DFT results

| Formula | Space group | Method | V/N [Å³/atom] |
|---|---|---|---|
| AgPt | P4/mmm | DFT (LDA) | 15.3 |